[transition-state theory on rev-vdW-DF2//r²SCAN+rVV10] a-HfO2 slab with 6.7 surface OH per nm², reaction HfCl4 → HfCl4* (between the inhibitors) at a full inhibitor layer of pinacolborane (bound by HBpin + H* → BC6H12O2* + H2; 3.3 per nm²), less one molecule per cell,, 10 Pa gas pressure, 1.19 nm² cell (remark: not checked against measurements; from a constrained structure, not a true saddle; one patch of a glass that a learned potential made; the product can fall back, so it assumes a further step that takes 1 s; the top may be a constrained point on the way into the layer; with estimated vibrations): log10 of the site-normalized net reaction rate in s⁻¹ at 150 °C, with competing channels neglected = 1.9, log10 of the site-normalized net reaction rate in s⁻¹ at 250 °C, with competing channels neglected = -0.9, log10 of the site-normalized net reaction rate in s⁻¹ at 350 °C, with competing channels neglected = -2.9